First-principles data

r2SCAN molecular dynamics run on Si(111), with one H on each top Si atom, then modified (added H: 6.9 per nm²), recoil ejection of SiH3 from the surface, kick along the outward normal to the group SiH3 as a whole, which has 1 Si-Si bond to the surface and whose Si lies 0.68 Å below the highest atom, 1.15 nm² cell at 0 K, one trajectory after a recoil of 3.853 eV finished: largest displacement in the slab (as the SiH3 comes clear) = 0.40 Å
r2SCAN molecular dynamics run on initially bare TiN(100), then modified (N replaced by 2 O: 1.4 per nm²), recoil ejection of TiO from the surface, kick along the outward normal to the group TiO as a whole, which has 4 Ti-N and 1 Ti-O bonds to the surface and whose Ti lies 1.65 Å below the highest atom, 0.71 nm² cell at 0 K, one trajectory after a recoil of 7.51 eV finished: largest displacement in the slab (as the TiO comes clear) = 0.20 Å
r2SCAN molecular dynamics run on rearranged form of α-cristobalite SiO2(101) with NH2, recoil ejection of NH2 from the surface, kick along the outward normal to the group NH2 as a whole, which has 1 N-Si bond to the surface and whose N lies 0.89 Å below the highest atom, 1.63 nm² cell at 0 K, one trajectory after a recoil of 6.516 eV finished: largest displacement in the slab (as the NH2 comes clear) = 0.55 Å
r2SCAN molecular dynamics run on β-Si3N4(0001) with 6.0 F and 6.0 NH per nm², recoil ejection of NH from the surface, kick along the outward normal to the group NH as a whole, which has 2 N-Si bonds to the surface and whose N lies 1.32 Å below the highest atom, 1.50 nm² cell at 0 K, one trajectory after a recoil of 12.06 eV finished: largest displacement in the slab (as the NH comes clear) = 0.36 Å